Calculated properties

CdZn$_2$HgSeTe$_3$ [#8], +1% biaxial strain in the (001) plane | HSE06 | calculated energy band gap 1.14 eV
GaAlSb$_2$ [#156], +2% uniaxial strain along [0001], other dimensions held | HSE06 | calculated energy band gap 0.76 eV
Sc$_2$TiSnN [#123] | LDA | calculated energy band gap 0.00 eV
half-Heusler TaRhSn | HSE06 | calculated energy band gap 1.64 eV
HfZrCN [#51] | HSE06 | calculated energy band gap 0.00 eV
BBr3 [P63/m], at 4 GPa | DD-PBE0 | calculated energy band gap 5.47 eV
SrCaSe$_6$ [#81], on the lattice of SrCaS6 | HISS+SOC | calculated energy band gap 2.02 eV
yttrium(III) selenide [#167], on the lattice of La2Se3 | r2SCAN+SOC | calculated energy band gap 2.30 eV
Y$_3$AsTe$_2$ [#164], +0.75% biaxial strain in the (0001) plane | r2SCAN | calculated energy band gap 0.00 eV
AgGa$_3$As$_2$Te$_2$ [#115] | HISS | calculated energy band gap 1.12 eV
TiVS2Se2 [P-3m1] | HSE06+D3(BJ) | calculated energy band gap 0.00 eV
CaHg$_2$Cd$_2$S$_5$ [#44] | r2SCAN | calculated energy band gap 1.00 eV
Zr$_3$Pd$_4$Bi$_4$ [#121] | GW (G0W0 from r2SCAN) | calculated energy band gap 0.63 eV
Ta$_2$SiGe [#38] | optB88-vdW (remark: doubtful: it relaxed to a cell whose proportions differ from the given one's by over 8%) | calculated energy band gap 0.00 eV
PbH4O2BrCl [Cm] | HSE06 | calculated energy band gap 4.54 eV
LaCN2Br [P21/m], on the lattice of LaCN2Cl | r2SCAN50 | calculated energy band gap 7.41 eV
Ba2PdAgC [P4/mmm] | HSE06 | calculated energy band gap 0.00 eV
WMo2S2Se4 [Cm] | LDA | calculated energy band gap 0.88 eV
SbAsO$_4$ [#109] | BLYP+U | calculated energy band gap 0.88 eV
CdAlSiN$_3$ [#4] | HSE06 | calculated energy band gap 3.28 eV
Mg2LiAlSe4 [Cm] | r2SCAN | calculated energy band gap 2.43 eV
Re$_2$S$_2$TeSe [#44] | HISS (remark: doubtful) | calculated energy band gap 0.67 eV
Li3Ta2NbO9 [Cmmm] | r2SCANh | calculated energy band gap 3.34 eV
BaFeRhP2 [I-4m2], +1% uniaxial strain along [001] | BLYP | calculated energy band gap 0.00 eV